When a Sn atom occupying a Hf lattice site complexed with a S atom occupying an O lattice site in monoclinic HfO2 (charge -2, on the O site with 3 Hf at 2.04 to 2.14 Å) is calculated with r²SCAN (remark: such values missed their lab check), the O 1s BE shift vs. defect-free bulk in the initial-state approximation (single atom 3.5 Å from the defect centre, higher-valued of 2 environments at this distance) is -0.54 eV, the initial-state ΔE_B(O 1s), defective minus perfect crystal, for a single atom 3.6 Å from the defect centre (lower signed value of 2 site types there) is -0.81 eV, the O 1s BE shift vs. defect-free bulk in the initial-state approximation (single atom 3.6 Å from the defect centre, higher-valued of 2 environments at this distance) is -0.52 eV, the ΔE_B(O 1s) w.r.t. perfect bulk (initial-state approx., 1 atom, 3.8 Å from defect center) is -0.30 eV, the ΔE_B(O 1s) w.r.t. perfect bulk (initial-state approx., 1 atom, 3.9 Å from defect center) is -0.55 eV and the ΔE_B(O 1s) w.r.t. perfect bulk (initial-state approx., 1 atom, 5.3 Å from defect center) is -0.53 eV.
We ran optB88-vdW//rev-vdW-DF2 on Al(C2H5)3 adsorbed on the Al-terminated RuAl(100) surface pre-covered by 5.6 Cl nm⁻² (1.07 nm² cell) (remark: the same calculation in rev-vdW-DF2 missed its lab check on clean surfaces; the search may have missed a lower arrangement of the layer) and found that its adsorption energy ΔE_ads (exothermic negative) is -1.93 eV.
We ran PBE0-D3(BJ)/SMD//B3LYP-D4 on H2O2/NH3-mediated oxidation of the Ge-Ge bond of GeH(GeH3)2-GeH3 (cluster model for Ge) in water (3 further explicit waters, etchant at 1 mol/L, its parts already together, one-step oxidation) (remark: this method missed its lab check; the change with temperature is unreliable; ωB97M-V's barriers for Ge and SiGe are far above those from measured etch rates) and found that its decadic logarithm of the Eyring–Polanyi rate per bond in s⁻¹ at 80 °C with the pre-formed etchant complex at 1 mol dm⁻³ is -8.1.
When a C atom occupying an O lattice site in rutile SnO2 (net spin 1 μB at charge +3 and 0 μB at charge +2) is calculated with r²SCAN (remark: it has rearranged away from the named sites; the same atoms are lower as another defect; one vibration describes it poorly; from an extrapolated curve; such barriers missed their lab check, and real ones can be far lower), the classical barrier to electron trapping by the defect in charge state +3, from configuration-coordinate curves is 0.50 eV, the non-radiative electron-capture barrier by Marcus theory, starting from charge state +3 is 0.19 eV and the Marcus barrier for hole capture in charge state +2 is 0.04 eV.